LuYRh2 in Fm-3m by PBEsol+Gutzwiller -> quasiparticle mass renormalisation m*/m_DFT within the Gutzwiller approximation (GA) 1.03, Gutzwiller linear specific-heat coefficient γ per f.u. 4.5 mJ/(mol K²), single-axis root-mean-square local moment of the most magnetic atom in the Gutzwiller approximation 1.10 μ_B